Simulation summary

crystal	system	functional	remark	isotropic ¹⁷O hyperfine coupling [MHz]	principal ¹⁷O hyperfine value (smallest in size) [MHz]	principal ¹⁷O hyperfine value (middle in size) [MHz]	principal ¹⁷O hyperfine value (largest in size) [MHz]
low-density amorphous InGaZnO₄ (5.24 g/cm³)	O atom (neighbours Ga at 1.84 Å (which has 3 O), Zn at 1.89 Å (4 O), Ga at 1.91 Å (4 O); 2.87 Å from the defect) at an O vacancy (charge +1; the missing O was bonded to 2 Ga and 1 Zn; nearest metals Ga at 1.6 Å, Ga at 1.8 Å, Zn at 2.0 Å, Zn at 3.1 Å and Ga at 3.7 Å)	DFT (r2SCAN)	not checked against measurements; a learned potential made the glass; this form is never the stable one in HSE06	-53.6	-41.5	-42.1	-77.3